DFT results

We ran DFT-r2SCAN on BaMoFeP2 (No. 119) and found that its absolute value of the nuclear quadrupole coupling constant of molybdenum is 0.342 MHz, its highest nuclear quadrupole resonance frequency of molybdenum is 0.103 MHz, its electric field gradient V_zz at Fe is 0.34 ×10²¹ V/m², its η of the EFG at Fe is 0.00, its electric field gradient V_zz at P is 2.62 ×10²¹ V/m² and its η of the EFG at P is 0.17. We ran DFT-r2SCAN on CaGaO(BO3) (No. 37) and found that its absolute value of the nuclear quadrupole coupling constant of gallium is 15.6 MHz, its highest nuclear quadrupole resonance frequency of gallium is 8.87 MHz, its electric field gradient V_zz at B is 2.60 ×10²¹ V/m², its η of the EFG at B is 0.24, its absolute value of the nuclear quadrupole coupling constant of boron is 2.55 MHz and its highest nuclear quadrupole resonance frequency of boron is 1.29 MHz. When BaPdSnSb (Cmcm) is calculated with r2SCAN+rVV10, the absolute value of the nuclear quadrupole coupling constant of palladium is 9.36 MHz, the highest nuclear quadrupole resonance frequency of palladium is 2.81 MHz, the electric field gradient V_zz at Sn is -13.4 ×10²¹ V/m², the η of the EFG at Sn is 0.28, the electric field gradient V_zz at Sb is -31.4 ×10²¹ V/m² and the η of the EFG at Sb is 0.76. When ordered Na0.5Li0.5CeS2 (No. 74) is calculated with DFT-r2SCAN, the absolute value of the nuclear quadrupole coupling constant of lithium is 0.0053 MHz and the highest nuclear quadrupole resonance frequency of lithium is 0.0027 MHz. We ran DFT-r2SCAN on Mg2Ga2Sn (No. 127) and found that its absolute value of the nuclear quadrupole coupling constant of gallium is 14.6 MHz, its highest nuclear quadrupole resonance frequency of gallium is 7.33 MHz, its electric field gradient V_zz at Sn is -4.45 ×10²¹ V/m² and its η of the EFG at Sn is 0.00. We ran DFT-r2SCAN on garnet-type Ca3In2Si3O12 and found that its absolute value of the nuclear quadrupole coupling constant of indium is 79.9 MHz, its highest nuclear quadrupole resonance frequency of indium is 13.3 MHz, its electric field gradient V_zz at Si is -1.76 ×10²¹ V/m², its η of the EFG at Si is 0.00, its electric field gradient V_zz at O is 6.87 ×10²¹ V/m² and its η of the EFG at O is 0.53. When Sc2GaSi2 (No. 127) is calculated with DFT-r2SCAN, the absolute value of the nuclear quadrupole coupling constant of gallium is 10.7 MHz, the highest nuclear quadrupole resonance frequency of gallium is 5.37 MHz, the electric field gradient V_zz at Si is -3.40 ×10²¹ V/m² and the η of the EFG at Si is 0.26. When CsRbK2OCl2 (No. 107) is calculated with r2SCAN+rVV10, the absolute value of the nuclear quadrupole coupling constant of rubidium is 31.9 MHz, the highest nuclear quadrupole resonance frequency of rubidium is 15.9 MHz, the electric field gradient V_zz at K is -9.51 ×10²¹ V/m², the η of the EFG at K is 0.16, the absolute value of the nuclear quadrupole coupling constant of potassium is 13.9 MHz and the highest nuclear quadrupole resonance frequency of potassium is 6.96 MHz. When MgNiRh4In2 (P4/mmm) is calculated with DFT-r2SCAN, the absolute value of the nuclear quadrupole coupling constant of nickel is 8.09 MHz, the highest nuclear quadrupole resonance frequency of nickel is 4.04 MHz, the electric field gradient V_zz at Rh is 1.24 ×10²¹ V/m² and the η of the EFG at Rh is 0.60. When MgIn12Ga6 (No. 148) is calculated with DFT-r2SCAN, the absolute value of the nuclear quadrupole coupling constant of gallium is 8.01 MHz and the highest nuclear quadrupole resonance frequency of gallium is 4.23 MHz. We ran DFT-r2SCAN on SrCrN2 (No. 14) and found that its absolute value of the nuclear quadrupole coupling constant of chromium is 10.6 MHz and its highest nuclear quadrupole resonance frequency of chromium is 5.92 MHz. We ran DFT-r2SCAN on Ti2Nb2Rh (No. 139) and found that its absolute value of the nuclear quadrupole coupling constant of niobium is 32.7 MHz, its highest nuclear quadrupole resonance frequency of niobium is 5.45 MHz, its electric field gradient V_zz at Rh is -7.18 ×10²¹ V/m² and its η of the EFG at Rh is 0.00.